First-principles data

When As2Bi2Nb3Ta (Cm, no. 8) is calculated with B3LYP, the theoretical electronic band gap is 0.00 eV.
We ran PBEsol+SOC on BGaP2 (R3m, no. 160) and found that its theoretical electronic band gap is 0.35 eV.
We ran GW (G₀W₀@PBE) on cubic BaO3Ti (Pm-3m, no. 221) (-1% strain applied along the [001] axis) and found that its theoretical electronic band gap is 3.09 eV. When unstrained BaO3Ti (Pm-3m) is measured, the band gap is 3.41 eV (thermal gap from high-temperature equilibrium conductivity (above 600 C), conductivity minimum vs PO2).
We ran DFT-LDA on In5Sb4Bi (R3m) (+2.25% uniaxial strain along [0001], other dimensions held) and found that its theoretical electronic band gap is 0.00 eV.
We ran GGA-PBEsol on NaCl-type ILi ((001) in-plane biaxial strain of -3%, no out-of-plane cell relaxation) and found that its theoretical electronic band gap is 4.24 eV. Experiment gives unstrained ILi (NaCl structure, Fm-3m) a band gap of 6.1 eV.
When O3Y2 (P-421c, no. 114) is calculated with GGA-PBE, the theoretical electronic band gap is 3.49 eV. In experiments on O3Y2 (Ia-3), the band gap is 5.6 eV (approximate value).
When Cd2GeLi4S8Sn (Pm, no. 6) (under 0.5 GPa pressure) is calculated with HSE, the theoretical electronic band gap is 3.30 eV.
We ran HSE06@PBE on rock-salt ClK (Fm-3m, no. 225) and found that its theoretical electronic band gap is 6.55 eV. In the lab, it shows a band gap of 8.7 eV.
We ran GW (G₀W₀@PBE) on zinc-blende AlAs (F-43m) and found that its theoretical electronic band gap is 2.14 eV. Measurements on it find a band gap of 2.17 eV (300 K, indirect).
When CaO6PbTi2 (P4/mmm, no. 123) (under 2 GPa pressure) is calculated with r²SCAN, the theoretical electronic band gap is 1.87 eV.
When 2H-SnS2 (P-3m1) is calculated with HSE, the theoretical electronic band gap is 1.89 eV. Experiment gives it a band gap of 2.2 eV (2H, indirect).
When Ga4S2SeTe (P3m1, no. 156) (+1.5% biaxial strain parallel to (0001)) is calculated with HSE06@PBE, the theoretical electronic band gap is 0.86 eV.
We ran WC on MoWO5 (I4mm) and found that its theoretical electronic band gap is 0.00 eV.
We ran HSE on GaIn2N3 (P3m1, no. 156) and found that its theoretical electronic band gap is 0.97 eV.
We ran HSE06@PBE on GaIn3Se4 (P3m1, no. 156) (-1.2% strain applied along the [1-100] axis) and found that its theoretical electronic band gap is 1.04 eV.
When La2O3 (P-3m1, no. 164) (-2.4% biaxial strain parallel to (10-10)) is calculated with HSE06@PBE, the theoretical electronic band gap is 5.45 eV. When unstrained La2O3 (hexagonal, P-3m1) is measured, the band gap is 5.8 eV.